Computed values

According to DFT-PBE, L12 Zr3In has a density ρ of 7.22 g/cc, a formation energy ΔE_cp relative to the most competing phases of -60 meV atom⁻¹, an atomization energy per atom of 5.48 eV/atom and a Fermi-level density of states of 0.72 per eV per atom.
At the r2SCAN+rVV10 level, TlGeI2Cl in #9 shows a density ρ of 5.28 g/cc, a formation energy ΔE_cp relative to the most competing phases of 42 meV atom⁻¹ and an atomization energy per atom of 2.77 eV/atom.
At the DFT-r2SCAN level, LuCuSi in P-6m2 shows a density ρ of 8.57 g/cc, a formation energy ΔE_cp relative to the most competing phases of 30 meV atom⁻¹, an atomization energy per atom of 4.95 eV/atom and a Fermi-level density of states of 0.41 per eV per atom.
According to DFT-r2SCAN, ScPt2Al in Fm-3m has a density ρ of 11.98 g/cc, a formation energy ΔE_cp relative to the most competing phases of 80 meV atom⁻¹, an atomization energy per atom of 5.93 eV/atom and a Fermi-level density of states of 0.42 per eV per atom.